DFT results

* Mg4IrPd3 (space group P4/mmm): r²SCAN shear elastic modulus 46.5 GPa, Young's modulus E 123 GPa, Poisson's ratio (μ) 0.32, mass density 8.20 g/cm^3, modulus of hydrostatic compression 116 GPa, universal anisotropy index A^U 2.1
* HfCo6Si6 (space group P6/mmm): r²SCAN shear elastic modulus 143 GPa, Young's modulus E 353 GPa, Poisson's ratio (μ) 0.24, mass density 7.65 g/cm^3, modulus of hydrostatic compression 219 GPa, universal anisotropy index A^U 0.11
* cesium pertechnetate (space group Pnma): r²SCAN shear elastic modulus 7.3 GPa, Young's modulus E 19.1 GPa, Poisson's ratio (μ) 0.30, mass density 4.02 g/cm^3, modulus of hydrostatic compression 15.6 GPa, universal anisotropy index A^U 0.55
* Zr2PtZn (space group Amm2): r²SCAN shear elastic modulus 49.7 GPa, Young's modulus E 133 GPa, Poisson's ratio (μ) 0.34, mass density 9.70 g/cm^3, modulus of hydrostatic compression 140 GPa, universal anisotropy index A^U 2.0